Formula & Symmetry & Case & Method & Remark & Result \\
\hline
the gas-phase dissociative ionization e⁻ + Ti(NCO)(OMe)3 → Ti(OMe)3⁺ + NCO + 2 e⁻ & - & - & PBE0-D3(BJ)//ωB97X-D3(BJ) & not checked against measurements & 0 K thermochemical threshold energy 10.96 eV \\
orthorhombic (Pca2_1) Hf$_{0.5}$Zr$_{0.5}$O$_{2}$(001) ferroelectric capacitor with Ti-terminated TiN(111) electrodes at zero bias & - & 8 cation planes thick, ordered alloy, at +2% biaxial strain, rock-salt TiN strained to fit the film, abrupt single-domain model, polarization counted from cubic fluorite & r²SCAN+rVV10 & not checked against measurements; a band edge is near the Fermi level in r2SCAN+rVV10, so carriers may spill into the film & P$_{⊥}$ (E = 0, mid-film structure, vs. cubic fluorite) 41.8 μC/cm2; electric displacement D at the film center 40.5 μC/cm2 \\
wurtzite GaN & P63mc & interstitial H, net spin 1 μB at charge 0 and 0 μB at charge -1 & r²SCAN + one-dimensional multiphonon theory with HSE06 coupling & one charge is never the lowest (negative U); from an extrapolated curve; other routes probably dominate; such values missed their lab check badly, and real capture can be far faster & direct multiphonon hole capture cross-section at 300 K, charge state -1 9.3e-19 cm² \\
RuO(chd) adsorbed on Ru(10-11) & - & chd: 1,3-cyclohexadiene & rev-vdW-DF2 & - & net atoms-in-molecules (AIM) charge of the adsorbate -0.78 e; ΔΦ upon adsorption (1 adsorbate per 0.93 nm²) -1.14 eV; highest unscaled harmonic adsorbate frequency ω$_{max}$ 3048 cm⁻¹ \\
rutile TiO2 with 1 Si for Ti in 8 formula units & - & (101) film clamped to the lattice of RuO2, space group P-1 & DFT (PBEsol) & not checked against measurements & strain energy with respect to the stress-free structure 4.8 meV per formula unit; average in-plane stress (tensile positive) -1.9 GPa; basal-parameter misfit strain imposed on the film plane (+ tensile, − compressive) -1.86 %; in-plane strain imposed via lattice parameter c (positive = tensile) 6.19 % \\
non-polar orthorhombic (Pbcn) HfO2 with Be on 3.12% of the cation sites and compensating vacancies on 1.56% of the O sites & - & stress-free, one quasi-random Hf31BeO63 cell & r²SCAN+rVV10 & not checked against measurements & energy difference from the polar Pca2_1 phase, E − E(Pca2_1) 65.4 meV per formula unit \\
amorphous indium gallium zinc oxide with an atomic ratio of In:Ga:Zn = 3:2:1 & - & In atom (bonded to 5 O; to 6 O without the defect; 2.28 Å from the defect) at an O vacancy (charge 0; the missing O was bonded to 3 In and 1 Ga; nearest metals Ga at 1.4 Å, In at 1.8 Å, In at 2.3 Å, In at 2.9 Å and Ga at 3.7 Å) & HSE06 on r²SCAN geometries & such values missed their lab check, which had only other elements; a learned potential made the glass; the structure isn't a minimum in HSE06 & QCC C_Q for In-115 -227 MHz \\
amorphous In2O3 & - & O atom (bonded to 4 In at 2.10 to 2.21 Å) (the higher in coupling of 2 such), defect-free, quenched sample 4 & r²SCAN with semicore states & such values missed their lab check; a learned potential made the glass & C_Q (e²qQ/h) of ¹⁷O -1.21 MHz \\
HCHO adsorbed on Si-terminated ZrSi2(021) (axes c < a < b) & - & - & r²SCAN+rVV10//rev-vdW-DF2 & the same calculation in rev-vdW-DF2 missed its lab check on binding energies & free energy of adsorption with harmonic vibrational contributions at 200 °C and 10 Pa -0.75 eV; free energy of adsorption with harmonic vibrational contributions at 300 °C and 10 Pa -0.49 eV; free energy of adsorption with harmonic vibrational contributions at 400 °C and 10 Pa -0.24 eV \\
tantalum-doped 2H-MoTe$_{2}$ (P63/mmc) at a doping concentration of 1.6×10²¹ cm⁻³ (12.5% of Mo sites) & - & bulk layered host at its undoped r2SCAN+rVV10 lattice constants, regularly spaced neutral dopants, without spin-orbit effects & HSE06 on r²SCAN+rVV10 geometries & this method missed its lab check & m*$_{opt}$ along c (rigid-band model of the undoped host at the same hole density) 2.51 m_e; hole optical effective mass perpendicular to c from the rigid bands of the pristine host at equal carrier density 1.04 m_e \\
ZnInGaO$_{4}$ (indium gallium zinc oxide) & R3m, #160 & Sb on the In site (Sb$_{In}$), ordered structure, +2 charge state & r²SCAN + T-matrix & not checked against measurements; the defect's scattering is probably a little low; a weak resonance can come from the cell's size; the real, disordered material conducts heat much less well & phonon frequency at the scattering resonance 2.5 THz \\
acetic acid adsorbed on bare β-Si3N4(0001) & - & non-dissociative adsorption, θ = 0.67 nm⁻² & RPBE-D3//r²SCAN+rVV10 & not checked against measurements; the surface is metastable, as it has a lower form; at best metastable, as a reacted form is lower in r2SCAN+rVV10 & electronic adsorption energy ΔE$_{ads}$, exothermic negative -2.21 eV \\